Compound & Symmetry & Theory & Result \\
\hline
YRh₂Si & Cmcm, orthorhombic & r2SCAN & nearest-neighbour Rh–Si distance 2.30 angstrom; nearest-neighbour Y–Rh distance 2.98 angstrom \\
Ce₄NbO₁₀ & R-3m, rhombohedral & r2SCAN+U & nearest-neighbour Nb–O distance 1.96 angstrom; nearest-neighbour Ce–O distance 2.33 angstrom \\
RbVO2(SeO4)·3H2O & P21 & r2SCAN & nearest-neighbour H–O distance 0.97 angstrom; nearest-neighbour V–O distance 1.61 angstrom; nearest-neighbour Se–O distance 1.62 angstrom; nearest-neighbour Rb–O distance 2.89 angstrom \\
AgHf(BO₃)₂ & C2/c, monoclinic & r2SCAN & nearest-neighbour B–O distance 1.35 angstrom; nearest-neighbour Hf–O distance 2.04 angstrom; nearest-neighbour Ag–O distance 2.14 angstrom \\
Y₂RuZn₄ & P4/nmm, tetragonal & r2SCAN & shortest Zn–Zn distance 2.50 angstrom; nearest-neighbour Y–Ru distance 2.64 angstrom; nearest-neighbour Y–Zn distance 2.96 angstrom \\
CsLaMgI₆ & P312, trigonal & r2SCAN+rVV10 & nearest-neighbour Mg–I distance 2.94 angstrom; nearest-neighbour La–I distance 3.17 angstrom; nearest-neighbour Cs–I distance 3.76 angstrom \\
Rb₄H₂BrCl & P2/m, monoclinic & r2SCAN+rVV10 & nearest-neighbour Rb–H distance 3.03 angstrom; nearest-neighbour Rb–Cl distance 3.27 angstrom; nearest-neighbour Rb–Br distance 3.33 angstrom \\
VWPt₄ & P4/mmm, tetragonal & r2SCAN & nearest-neighbour V–Pt distance 2.68 angstrom; nearest-neighbour W–Pt distance 2.74 angstrom \\
Tl₂AgCuS₂ & Ibam, orthorhombic & r2SCAN+rVV10 & nearest-neighbour Cu–S distance 2.41 angstrom; nearest-neighbour Ag–S distance 2.65 angstrom; nearest-neighbour Tl–S distance 3.01 angstrom \\
La₂Pd₄Ge₃Sb & P-4m2, tetragonal & r2SCAN & nearest-neighbour Pd–Ge distance 2.48 angstrom; nearest-neighbour Pd–Sb distance 2.64 angstrom; nearest-neighbour La–Pd distance 3.33 angstrom \\
Mg2PdPt & Fm-3m & r2SCAN & nearest-neighbour Mg–Pd distance 2.72 angstrom; nearest-neighbour Mg–Pt distance 2.72 angstrom \\
Cs₃La₂TbS₆ & C2/m, monoclinic & r2SCAN+rVV10 & nearest-neighbour Tb–S distance 2.79 angstrom; nearest-neighbour La–S distance 2.91 angstrom; nearest-neighbour Cs–S distance 3.48 angstrom \\
SrMo2(PO4)3 & P-1 & r2SCAN+U & nearest-neighbour P–O distance 1.51 angstrom; nearest-neighbour Mo–O distance 1.96 angstrom; nearest-neighbour Sr–O distance 2.56 angstrom \\
BaPdCuSn₂ & I-4m2, tetragonal & r2SCAN & nearest-neighbour Cu–Sn distance 2.66 angstrom; nearest-neighbour Pd–Sn distance 2.66 angstrom; nearest-neighbour Ba–Pd distance 3.62 angstrom \\
VNi₁₅Ge₄ & P4/mmm, tetragonal & r2SCAN & shortest Ni–Ni distance 2.46 angstrom; nearest-neighbour V–Ni distance 2.46 angstrom; nearest-neighbour Ni–Ge distance 2.47 angstrom \\
HfP₂S₈ & C2/m, monoclinic & r2SCAN+rVV10 & nearest-neighbour P–S distance 2.01 angstrom; shortest S–S distance 2.10 angstrom; nearest-neighbour Hf–S distance 2.52 angstrom \\
YRuIn & P-62m, hexagonal & r2SCAN & nearest-neighbour Ru–In distance 2.75 angstrom; nearest-neighbour Y–Ru distance 3.01 angstrom \\
MnScAlS4 & Imma & r2SCAN & nearest-neighbour Al–S distance 2.27 angstrom; nearest-neighbour Mn–S distance 2.56 angstrom; nearest-neighbour Sc–S distance 2.57 angstrom \\
SrSO4 & Pnma & r2SCAN & nearest-neighbour S–O distance 1.45 angstrom; nearest-neighbour Sr–O distance 2.45 angstrom \\
NbCoB & P-62m, hexagonal & r2SCAN & nearest-neighbour Co–B distance 2.16 angstrom; nearest-neighbour Nb–B distance 2.41 angstrom \\
Ti₈Nb₆Al & R-3, rhombohedral & r2SCAN & shortest Nb–Nb distance 2.66 angstrom; shortest Ti–Ti distance 2.67 angstrom; nearest-neighbour Ti–Nb distance 2.72 angstrom; nearest-neighbour Ti–Al distance 2.78 angstrom \\
MnAu₈Zn₆ & R-3, rhombohedral & r2SCAN & nearest-neighbour Au–Zn distance 2.57 angstrom; nearest-neighbour Mn–Zn distance 2.87 angstrom \\
HfTa₅Mo₆ & Immm, orthorhombic & r2SCAN & nearest-neighbour Ta–Mo distance 2.77 angstrom; nearest-neighbour Hf–Mo distance 2.82 angstrom \\
Ti₅AuSn₃ & Ima2, orthorhombic & r2SCAN & nearest-neighbour Ti–Au distance 2.63 angstrom; nearest-neighbour Ti–Sn distance 2.75 angstrom; shortest Ti–Ti distance 2.75 angstrom \\
Ac₃Al₂TiO₉ & C2/m, monoclinic & r2SCAN+U & nearest-neighbour Al–O distance 1.90 angstrom; nearest-neighbour Ti–O distance 2.02 angstrom; nearest-neighbour Ac–O distance 2.74 angstrom \\
Mg₃Rh₂Ga₉ & Immm, orthorhombic & r2SCAN & shortest Ga–Ga distance 2.55 angstrom; nearest-neighbour Rh–Ga distance 2.57 angstrom; nearest-neighbour Mg–Rh distance 2.82 angstrom; nearest-neighbour Mg–Ga distance 2.94 angstrom \\
RaSc₂(SeO₃)₄ & P-1, triclinic & r2SCAN & nearest-neighbour Se–O distance 1.68 angstrom; nearest-neighbour Sc–O distance 2.07 angstrom; nearest-neighbour Ra–O distance 2.82 angstrom \\
La₃Ni₇Ga₂ & R-3m, rhombohedral & r2SCAN & nearest-neighbour Ni–Ga distance 2.42 angstrom; shortest Ni–Ni distance 2.51 angstrom; nearest-neighbour La–Ga distance 3.03 angstrom; nearest-neighbour La–Ni distance 3.03 angstrom \\
Sr₅Ca₂Sn₃N₂ & Cmmm, orthorhombic & r2SCAN & nearest-neighbour Ca–N distance 2.24 angstrom; nearest-neighbour Sr–N distance 2.59 angstrom; shortest Sn–Sn distance 3.18 angstrom; nearest-neighbour Sr–Sn distance 3.59 angstrom \\
Cs₃Rb₄KCl₈ & R-3m, rhombohedral & r2SCAN+rVV10 & nearest-neighbour Rb–Cl distance 3.25 angstrom; nearest-neighbour K–Cl distance 3.27 angstrom; nearest-neighbour Cs–Cl distance 3.40 angstrom \\
KAgHgSe₂ & C2/m, monoclinic & r2SCAN+rVV10 & nearest-neighbour Hg–Se distance 2.55 angstrom; nearest-neighbour Ag–Se distance 2.62 angstrom; nearest-neighbour K–Se distance 3.22 angstrom \\
Ti₄Ta₂Al₃N₃ & C2/c, monoclinic & r2SCAN & nearest-neighbour Ti–N distance 2.08 angstrom; nearest-neighbour Ta–N distance 2.12 angstrom; nearest-neighbour Ta–Al distance 2.82 angstrom \\